Computed values

Pb6Cu2Sn2Se9 in C2/m, monoclinic
functional: r2SCAN
volume: 27.0 Å³/atom

KMg4BiAs2 in R-3m, rhombohedral
functional: r2SCAN+rVV10
volume: 27.0 Å³/atom

CaBe2N2 in P-3m1, trigonal
functional: HSE06
net moment: 0.00 μB/atom

VReBr6 in P42/m, tetragonal
functional: r2SCAN+U+rVV10
largest atomic moment: 2.38 μB
magnetisation: 0.00 T
lead of parallel spins over the best other order: -200 meV per magnetic atom

Nd2O2(SO4) in C2/c, monoclinic
functional: r2SCAN+rVV10
shear modulus: 51 GPa
Young's modulus: 134 GPa

KZnAs in P63/mmc, hexagonal
functional: PBE
density: 3.64 g/cm³
energy above competing phases: -92 meV/atom
cohesive energy: 2.13 eV/atom

LiBi2AuSe4 in C2/c
functional: r2SCAN+rVV10
density: 7.68 g/cm³
energy above competing phases: 40 meV/atom
cohesive energy: 3.19 eV/atom

β-TeO2 in Pbca, orthorhombic
functional: r2SCAN+D4
density: 5.73 g/cm³
energy above competing phases: -59 meV/atom
expt.: density = 5.751 g/cm³ (tellurite, 298 K, X-ray cell volume)

VNiPt2 in I4/mmm
functional: r2SCAN
volume: 13.4 Å³/atom

Y2Pt3Cu14 in R-3m
functional: r2SCAN
net moment: 0.00 μB/atom

LiGa2S2Br in P3m1, trigonal
functional: r2SCAN
volume: 22.4 Å³/atom

Sc7Co2Te2 in Imm2, orthorhombic, spin polarization neglected
functional: r2SCAN
bulk modulus: 79 GPa

LiCrMoO4 in C2/c, monoclinic
functional: r2SCAN+U
largest atomic moment: 2.43 μB
magnetisation: 0.00 T
lead of parallel spins over the best other order: -37 meV per magnetic atom

Li2PtS2 in Immm, orthorhombic
functional: r2SCAN+D4
net moment: 0.00 μB/atom

Th(CO3)(TeO3) in P21/c
functional: HSE06
calculated least direct gap: 5.42 eV
calculated band gap with spin-orbit coupling: 5.34 eV

Eu3Ga8 in Immm, orthorhombic
functional: r2SCAN
bulk modulus: 56 GPa